Within r2SCAN, orthorhombic AcOsO<sub>4</sub> [Cmc2<sub>1</sub>] is found to have a formation energy from the elements of -2.30 eV atom⁻¹.
Within HSE06, scheelite-type CaZnF<sub>4</sub> is found to have a calculated band-gap energy of 7.75 eV.
Within r2SCAN, monoclinic yttrium oxytungstate (Y<sub>2</sub>WO<sub>6</sub>) [Cm] is found to have a calculated direct gap E<sub>g</sub>^dir of 2.65 eV.
Within PBE, monoclinic Sc<sub>2</sub>CoSi<sub>2</sub> [C2/m] is found to have a formation energy from the elements of -0.84 eV atom⁻¹.